Simulation summary

Q: What does r²SCAN+rVV10 give for CuHfN2 (I41/amd)?
A: The density of states within about 0.2 eV of the Fermi level is 0.316 states/eV per atom.